Crystal & Method & Remark & Result \\
\hline
individual Cl atom on the (100) surface of Mo & transition-state theory on r²SCAN+rVV10 with PBEsol's prefactor & this method missed its lab check on barriers; the slab's magnetism may be an artefact & rate per path of hopping in the second easiest direction (25 °C) 7.6e+09 s⁻¹; rate per path of hopping in the second easiest direction (100 °C) 2.5e+10 s⁻¹; rate per path of hopping in the second easiest direction (250 °C) 9.9e+10 s⁻¹ \\
a single P adatom on bare monoclinic HfO2(-111) & transition-state theory on rev-vdW-DF2 with r²SCAN+rVV10's prefactor & the same calculation in r2SCAN+rVV10 missed its lab check on barriers & rate per path of hopping in the second easiest direction (25 °C) 4e-09 s⁻¹; rate per path of hopping in the second easiest direction (100 °C) 6.6e-05 s⁻¹; rate per path of hopping in the second easiest direction (250 °C) 4.3 s⁻¹; rate per path of hopping in the second easiest direction (400 °C) 2000 s⁻¹ \\